DFT results

We ran RPBE//rev-vdW-DF2 on MoF* dissociation to Mo* and F* on the Mo(110) surface and found that its activation barrier from the adsorbed reactant is 0.72 eV.
We ran rev-vdW-DF2 on SiH₃N(CH₃)₂* → SiH₂N(CH₃)₂* + H* on Ru/Si-terminated RuSi(110) with the CsCl structure (remark: this method missed its lab check; the saddle has no imaginary mode on a rigid slab; it probably has a faster way to split) and found that its activation barrier from the adsorbed reactant is 0.13 eV and its energy of the transition state relative to the gas-phase reactant is -1.97 eV.
When the reaction Nb(CH3)Cl2* → NbCl2* + CH3* on Si-terminated NbSi2(10-12) is calculated with optB88-vdW//rev-vdW-DF2 (remark: the same calculation in rev-vdW-DF2 missed its lab check; the surface itself rearranges), the activation barrier from the adsorbed reactant is 0.72 eV.
When the decomposition of surface-bound SiH₂Br to surface-bound SiHBr and hydrogen adatom on W(110) is calculated with optB88-vdW//rev-vdW-DF2 (remark: the same calculation in rev-vdW-DF2 missed its lab check), the activation barrier from the adsorbed reactant is 0.04 eV.
We ran RPBE//rev-vdW-DF2 on the reaction CCHCHCCHC* → CCHCHC* + CHC* on Si-terminated C49-TiSi2(021) (axes a < c < b) and found that its activation barrier from the adsorbed reactant is 1.43 eV.
We ran r²SCAN+rVV10//rev-vdW-DF2 on the reaction iPr-dad* → CH3CH(CH3)NCHCHNC(CH3)CH3* + H* on Al/Ni-terminated NiAl(110) (iPr-dad: 1,4-diisopropyl-1,4-diazabutadiene) (remark: the same calculation in rev-vdW-DF2 missed its lab check) and found that its activation barrier from the adsorbed reactant is 0.65 eV and its energy of the transition state relative to the gas-phase reactant is -1.79 eV.
When the reaction acac* → CH3CCHC(CH3)O* + O* on Si-terminated CoSi2(111) (acac: acetylacetonate) is calculated with optB88-vdW//rev-vdW-DF2 (remark: the same calculation in rev-vdW-DF2 missed its lab check), the activation barrier from the adsorbed reactant is 0.39 eV.
When the loss of one H atom from adsorbed CH₃NHCHCH₂ to the Co/Si-terminated CoSi(100) surface, leaving CH₃NHCHCH* and H* is calculated with r²SCAN+rVV10//rev-vdW-DF2 (remark: the same calculation in rev-vdW-DF2 missed its lab check; the slab's lower magnetic state isn't used), the activation barrier from the adsorbed reactant is 1.05 eV and the energy of the transition state relative to the gas-phase reactant is -0.98 eV.
We ran optB88-vdW//rev-vdW-DF2 on the splitting of surface-bound Ta(HF)(NH)F into surface-bound Ta(NH)F and HF on the nitrogen-terminated (101̄1) face of the epsilon phase of TaN (remark: the same calculation in rev-vdW-DF2 missed its lab check; freeing the products takes more than this barrier; a reactant or product has no intact minimum) and found that its activation barrier from the adsorbed reactant is 0.36 eV.
We ran rev-vdW-DF2 on the reaction MoO(OH)* → MoO2* + H* on Si-terminated tetragonal MoSi2(112) (remark: this method missed its lab check) and found that its activation barrier from the adsorbed reactant is 0.89 eV.
We ran r²SCAN+rVV10//rev-vdW-DF2 on the reaction CH3C(CH3)C(CH3)CH3* → CH3C(CH2)C(CH3)CH3* + H* on Ru(10-15) (remark: the same calculation in rev-vdW-DF2 missed its lab check) and found that its activation barrier from the adsorbed reactant is 0.21 eV and its energy of the transition state relative to the gas-phase reactant is -2.10 eV.
When the surface reaction cyclo[CH(SiI₃)CHCHCHCH]* → cyclo[CH(SiI₂)CHCHCHCH]* + I* on a δ-Ni₂Si(100) surface terminated by Ni (axes chosen so that b < a < c) is calculated with RPBE//rev-vdW-DF2, the activation barrier from the adsorbed reactant is 0.10 eV and the energy of the transition state relative to the gas-phase reactant is -0.53 eV.
We ran r²SCAN+rVV10//rev-vdW-DF2 on the reaction Mo(NH2)Cl3* → Mo(NH)Cl3* + H* on Mo/N-terminated β-Mo2N(001) (remark: the same calculation in rev-vdW-DF2 missed its lab check; may include the slab's own magnetism) and found that its activation barrier from the adsorbed reactant is 1.60 eV.
When the reaction CH3OH* → CH3O* + H* on Ir(211) is calculated with RPBE//rev-vdW-DF2, the activation barrier from the adsorbed reactant is 0.58 eV and the energy of the transition state relative to the gas-phase reactant is 0.31 eV.
When the loss of one H atom from adsorbed CH₂CHCH to the Ni/Si-terminated NiSi(111) surface, leaving CHCHCH* and H* is calculated with r²SCAN+rVV10//rev-vdW-DF2 (remark: the same calculation in rev-vdW-DF2 missed its lab check), the activation barrier from the adsorbed reactant is 0.89 eV.
We ran rev-vdW-DF2 on splitting of chemisorbed CH₃NH₂ into adsorbed CH₂NH₂ and a hydrogen adatom on Si-terminated TaSi₂(101̄2) (remark: this method missed its lab check) and found that its activation barrier from the adsorbed reactant is 1.35 eV and its energy of the transition state relative to the gas-phase reactant is 0.30 eV.
We ran r²SCAN+rVV10//rev-vdW-DF2 on the SiCl₂I* → SiClI* + Cl* step on the Si-terminated RhSi(011) slab (MnP prototype, axes b < a < c) (remark: the same calculation in rev-vdW-DF2 missed its lab check; the saddle has no imaginary mode on a rigid slab) and found that its activation barrier from the adsorbed reactant is 0.06 eV.
When the reaction cyclo[CH(Si)CHCHCHCH]* → (Cp)* + Si* on Si-terminated NiSi2(111) is calculated with rev-vdW-DF2 (remark: this method missed its lab check), the activation barrier from the adsorbed reactant is 0.83 eV.
We ran optB88-vdW//rev-vdW-DF2 on the decomposition of surface-bound CHC to surface-bound C2 and hydrogen adatom on Rh(111) (remark: the same calculation in rev-vdW-DF2 missed its lab check) and found that its activation barrier from the adsorbed reactant is 1.36 eV.
We ran RPBE//rev-vdW-DF2 on the reaction W((CH3)3CN)(N(CH3)2)2* → W(N(CH3)2)2* + (CH3)3CN* on Si-terminated tetragonal WSi2(112) and found that its activation barrier from the adsorbed reactant is 1.35 eV.
When the reaction AlBrI3* → AlI3* + Br* on Al-terminated γ-TiAl(110) is calculated with rev-vdW-DF2 (remark: this method missed its lab check; a reactant or product has no intact minimum), the activation barrier from the adsorbed reactant is 0.51 eV.
We ran rev-vdW-DF2 on the reaction Ru(CO)4* → Ru(CO)3* + CO* on Al-terminated RuAl(100) precovered with 3.7 C2H5 per nm² (1.07 nm² cell) (remark: this method missed its lab check on clean surfaces' barriers; it may split as it lands; the layer rearranges into a higher form than its reference, and a lower one may exist) and found that its activation barrier from the adsorbed reactant is 0.08 eV.
We ran r²SCAN+rVV10//rev-vdW-DF2 on the loss of one H atom from adsorbed CCCHCC to the Al/Co-terminated CoAl(110) surface, leaving CCCCC* and H* (remark: the same calculation in rev-vdW-DF2 missed its lab check; the slab's lower magnetic state isn't used) and found that its activation barrier from the adsorbed reactant is 1.73 eV.
When the loss of one H atom from adsorbed CHCCHCCH to the Al/Ir-terminated IrAl(110) surface, leaving CHCCHCC* and H* is calculated with rev-vdW-DF2 (remark: this method missed its lab check; a much lower path may exist), the activation barrier from the adsorbed reactant is 1.25 eV.
When dissociation of adsorbed CH₃CCHC into CH₂CCHC* and H* on Al-terminated θ-CuAl₂(001) is calculated with optB88-vdW//rev-vdW-DF2 (remark: the same calculation in rev-vdW-DF2 missed its lab check; the surface itself rearranges), the activation barrier from the adsorbed reactant is 1.02 eV.
We ran optB88-vdW//rev-vdW-DF2 on the decomposition of surface-bound HCO to surface-bound CO and hydrogen adatom on Co(0001) (remark: the same calculation in rev-vdW-DF2 missed its lab check; the saddle is mainly another motion than the bond's breaking) and found that its activation barrier from the adsorbed reactant is 0.18 eV.
We ran rev-vdW-DF2 on the reaction Ir(EtCp)* → Ir* + (EtCp)* on Si-terminated IrSi(011) (axes b < a < c) (remark: this method missed its lab check; DFT didn't follow the whole path) and found that its activation barrier from the adsorbed reactant is 2.70 eV.
We ran rev-vdW-DF2 on the transfer of one chlorine atom from ScCl₃* to the surface, leaving ScCl₂*, on Al/Sc-terminated Al₃Sc(111) at an initial coverage of 16.4 Al* per nm² (1.16 nm² cell) (remark: this method missed its lab check on clean surfaces' barriers; the surface itself rearranges; the barrier may be too high, as the path starts above the reactants' lowest state; the layer rearranges into a lower form than its reference) and found that its activation barrier from the adsorbed reactant is 1.08 eV.
We ran r²SCAN+rVV10//rev-vdW-DF2 on the reaction BH2N(C(CH3)(NCH3))(CH3)* → BHN(C(CH3)(NCH3))(CH3)* + H* on Ni(111) (remark: the same calculation in rev-vdW-DF2 missed its lab check) and found that its activation barrier from the adsorbed reactant is 0.37 eV and its energy of the transition state relative to the gas-phase reactant is -2.47 eV.
When the loss of one H atom from adsorbed CH₂CHCH₂ to the Al/Rh-terminated RhAl(110) surface, leaving CH₂CHCH* and H* is calculated with RPBE//rev-vdW-DF2, the activation barrier from the adsorbed reactant is 1.18 eV.
When the decomposition of surface-bound CHC(C)OH to surface-bound CHC(C)O and hydrogen adatom on Cu(111) is calculated with optB88-vdW//rev-vdW-DF2 (remark: the same calculation in rev-vdW-DF2 missed its lab check), the activation barrier from the adsorbed reactant is 1.71 eV.
We ran RPBE//rev-vdW-DF2 on the reaction Ti(HF)NF2* → TiNF2* + HF* on N/Ti-terminated TiN(100) (remark: a bond is so stretched that an adsorbate may be little more than its pieces; freeing the products takes more than this barrier; a reactant or product has no intact minimum) and found that its activation barrier from the adsorbed reactant is 0.01 eV.